Simulation summary

Mn3Cu3ZnAl5 (P4mm) | MACE-MPA-0 (machine-learned potential) | formation energy -0.2 eV/atom
Mn3Co2PtGe6 (Cmmm) | PET-OMat-S (machine-learned potential) | formation energy -0.2 eV/atom
WZ InP | PET-MAD-S 1.6 (machine-learned potential) | formation energy -0.4 eV/atom [experiment: InP (F-43m): formation enthalpy -88.7 kJ/mol (298 K)]
ZnCd2S3 (Imm2, No. 44) | revPBE+D3(BJ) (remark: doubtful: it includes the strain energy of another functional's geometry) | formation energy -0.7 eV/atom
NaLaRu2O6 (P4/mmm) | r2SCAN (remark: doubtful: it includes the strain energy of another functional's geometry) | formation energy -1.9 eV/atom
BAl2AsSb2 (Cm, No. 8) | MACE-MPA-0 (machine-learned potential) | formation energy 0.0 eV/atom
Ta2GeC (P3m1, No. 156) | SevenNet-l3i5 (machine-learned potential) | formation energy 0.0 eV/atom
ordered Ba0.5Sr0.5ZrO3 (Fm-3m, No. 225) | MACE-MPA-0 (machine-learned potential) | formation energy -3.4 eV/atom
MgMnTe2 (R3m) | PET-OMat-S (machine-learned potential) (remark: not the ground state) | formation energy -0.5 eV/atom
ordered Ge0.0625Si0.9375 (Amm2, No. 38) | PBEsol | formation energy 0.0 eV/atom
Sn2TiTaO6 (P4/mmm) | r2SCAN | formation energy -2.3 eV/atom
BiAlPAs (P3m1) | PBE+D3(BJ) | formation energy 0.0 eV/atom